r2SCAN+SOC run on BaSr [P-3m1] finished: average DOS within approximately ±0.2 eV of the Fermi level = 1.511 states/eV per atom, mean carrier speed at the Fermi energy = 2.146 10⁵ m/s
vdW-DF-C09 run on Hf2TiVN4 [#166] finished: average DOS within approximately ±0.4 eV of the Fermi level = 0.482 states/eV per atom
MACE-MPA-0 (machine-learned potential) run on Ca2Pd3 (100) [#127], 14.0 Å film finished: E_surf = 0.8 J m-2
MS-B86bl run on Ra2PbTeO6 (110) [#225], 12.3 Å film finished: ionization energy = 4.9 eV
HSE06 run on Ca2LaZn2Ga2 (11-20) [#166], 8.8 Å film finished: calculated energy gap = 0.0 eV
r2SCAN run on 3R-LiTiS2, Br_{S}, 12.5% Br finished: average DOS within approximately ±0.4 eV of the Fermi level = 0.547 states/eV per atom
r2SCAN+rVV10 run on BiCrS3 [P-1], Sn substituting for Bi, 1 in 6 (remark: doubtful: the moment doesn't fit the electron count, so bands are partly filled on this k-mesh) finished: net μ_spin per cell = 17.16 μB, maximum site-projected spin moment = 2.943 μB
LDA run on FePt6Cu [#225], Fe_{Cu}[0], 32-atom cell (remark: not the ground state; doubtful) finished: net μ_spin per cell = 19.28 μB